First-principles data

With RPBE//r2SCAN+rVV10, we obtain for the reaction Be (adatom) + In (top layer) → Be (top layer) + In (adatom) (incorporation of an adatom) on bare InAs(110) surface (1.57 nm² slab cell) (remark: not checked against measurements) a ΔE_inc (negative if favourable) of -1.97 eV.